DFT results

diamond cubic Si (Fd-3m), Au on Si's site next to B on Si's site, charge +1, spin 1/2, about C3v symmetry
functional: PBEsol on HSE06 geometries
remark: sensitive to the k-mesh
sum of Au atomic spin populations: 0.10 electrons
sum of B atomic spin populations: 0.20 electrons
sum of Si atomic spin populations: 0.70 electrons